tetragonal Ba3HfSn2O9 (P4/mmm), (001) plane strained biaxially by -2%; PET-OMat-S (machine-learned potential); volume: 14.3 Å3/atom
Sb (Pm-3m); PBE (remark: doubtful); DOS within ~0.4 eV of E_F: 0.487 states/eV per atom